DFT results

A neutral aluminum vacancy (V_{Al}) in AlB3P2Sb2 (space group Cmm2, orthorhombic) (32 atoms per supercell) was studied in r2SCAN, where its density of states within about 0.4 eV of the Fermi level equals 0.151 states/eV per atom.